DFT results

## In3Ga2As4Sb in Cm, neutral Ga-on-In antisite (site 2 of 3), 30-atom cell
r²SCAN results
average outward movement of the atoms coordinating the defect site: -0.137 Å
largest displacement magnitude among host-lattice atoms: 0.142 Å

## AlAgCo2(11-20) in P-6m2, film 8.0 angstroms in thickness
GGA-PBEsol results
magnetic moment: 0.55 Bohr magnetons per atom

## Zr4Sb2AsP in P-3m1, neutral point defect V_As, supercell size: 32 atoms
r2SCAN+SOC results
electronic density of states near the Fermi level (within about 0.4 eV): 0.454 states/eV per atom

## Ga4IrRu2Sr in R-3m
r²SCAN results
electronic density of states near the Fermi level (within about 0.4 eV): 0.487 states/eV per atom

## Rh5Mg2B4 in Fmmm, point defect N_B, 25% N-doped
r2SCAN+SOC results
electronic density of states near the Fermi level (within about 0.4 eV): 0.330 states/eV per atom

## Ga3Co2Ba in Cmcm, neutral point defect Ga_Co, supercell size: 24 atoms
HSE results
electronic density of states near the Fermi level (within about 0.4 eV): 0.422 states/eV per atom

## PdPtTi2 in Cmmm, neutral point defect V_Ti, 32-atom cell, μ_i = μ_i(pure element)
HSE results
remark: doubtful: it includes the strain energy of another functional's geometry
E_form: 1.66 eV

## tetragonal spinel Cr2NiO4, point defect Pt_Ni, substitution level 1/4
r²SCAN results
electronic density of states near the Fermi level (within about 0.4 eV): 0.235 states/eV per atom
near-E_F spin polarization: -24.94 %
total magnetization of the cell: 27.65 μ_B
maximum local spin moment: 2.566 μ_B

## In4NP3 in P3m1, neutral point defect V_P (site 3 of 3), 32-atom cell, μ_i = μ_i(pure element)
PET-OMAD-S+D3(BJ) (machine-learned potential) results
E_form: 1.75 eV

## Ge2SSe in P21/c, sheet, 1 layer
r2SCAN+rVV10 results
remark: doubtful: it relaxed to a cell whose proportions differ from the given one's by over 8%
E_vac − E_CBM: 3.37 eV

## Nb3Zr3C2N4 in P4mm, point defect Pb_Nb (site 1 of 3), substitution level 1/12
r²SCAN results
electronic density of states near the Fermi level (within about 0.4 eV): 0.328 states/eV per atom

## Mg4YPt5 in P4/mmm, (110) surface, 9.4 Å film
GGA-PBEsol results
vacuum work function: 4.05 eV

## Zn3Ag2Au6(001) in C2/m, film 10.3 angstroms in thickness
r2SCAN+D4+SOC results
vacuum work function: 4.64 eV

## CuIrCa4 in C2/c, neutral point defect V_Cu, supercell size: 24 atoms
LDA results
electronic density of states near the Fermi level (within about 0.4 eV): 0.572 states/eV per atom

## Chevrel-phase Mo6YS8
r²SCAN results
a-axis lattice constant: 9.141 Å
cell length c: 11.32 Å
measured: a = 9.08, c = 11.25 Å (rhombohedral, hexagonal axes)

## Ru3Pt4NiAl4 in Cm, Au substituting for Pt (next to 3 Al and 5 Ru), 1 in 12
GGA-PBEsol results
electronic density of states near the Fermi level (within about 0.4 eV): 0.750 states/eV per atom

## Ti2CuSb3 in P-4m2, point defect Ge_Sb (5-fold site), substitution level 1/12
vdW-DF2 results
electronic density of states near the Fermi level (within about 0.4 eV): 0.726 states/eV per atom

## Ir3RuSc4 in I4/mmm, point defect Hf_Sc, substitution level 1/16
GGA-PBEsol results
substitution energy: -0.28 eV

## MoNa4N2O2 in P-1, point defect Cl_O (4-fold site), substitution level 1/8
r²SCAN results
total magnetization of the cell: 1 μ_B

## CuYCaTe3 in P2_1/m
LDA results
calculated E_g^dir: 0.400 eV

## Sn2V5Ti in P-4m2
r2SCAN+SOC results
electronic density of states near the Fermi level (within about 0.4 eV): 1.295 states/eV per atom

## ZrTi3N2 in Amm2, (010) surface, 6.9 Å film
r²SCAN results
⟨d_NN⟩: 2.063 Å
z_max − z_min of the slab's atomic positions: 6.027 Å
shortest interatomic contact: 1.981 Å

## Ca3Sn in P63/m
GGA-PBEsol results
elastic stiffness coefficient c33: 68.83 GPa
elastic stiffness coefficient c44: 25.24 GPa
Poisson's ratio (Hill): 0.213
v_L (polycrystal): 4.018 km s⁻¹
shear sound speed (polycrystalline): 2.426 km s⁻¹
Debye temperature from elastic constants: 255.7 K

## SnTaK2O6 in Fm-3m, point defect Ge_Sn, substitution level 1/4
r²SCAN results
substitution energy: 0.81 eV

## CdZn2S2Se in Cm, neutral Se interstitial, 36-atom cell
HSE results
calculated largest gap near E_F: 1.953 eV
calculated energy separation between the highest filled and lowest empty states: 1.953 eV

## Ruddlesden-Popper Ba2ZrO4 in I4/mmm, Hf substituting for Ba, 1 in 10
PET-OMat-S (machine-learned potential) results
substitution energy: 2.33 eV

## BaW4O12 in Im-3m, Mo substituting for W, 1 in 8
HSE12s results
electronic density of states near the Fermi level (within about 0.4 eV): 0.155 states/eV per atom

## SnGe2 in Imma, (001) surface, 6.0 Å film, hydrogen-capped
r²SCAN results
z_max − z_min of the non-H nuclei in the slab: 5.912 Å
shortest distance between non-H atoms: 2.462 Å

## NaCl-type SrS(110), film 4.2 angstroms in thickness
HSE06+BSE results
binding energy of the lowest zero-momentum exciton: 1.395 eV
lowest bright exciton energy: 2.169 eV

## NbNiCuAl in F-43m, (110) surface, 10.6 Å film
HSE results
calculated band gap: 0.00 eV

## cubic perovskite NbBaO3, point defect Ta_Nb, substitution level 1/8
HSE results
remark: doubtful: it includes the strain energy of another functional's geometry
substitution energy: -0.32 eV

## RhIrMnHf(110) in F-43m, film 4.4 angstroms in thickness
PBEsol+SOC results
electronic density of states near the Fermi level (within about 0.2 eV): 0.787 states/eV per atom
maximum local spin moment: 3.651 μ_B
maximum absolute site-resolved orbital moment m_orb: 0.016 μ_B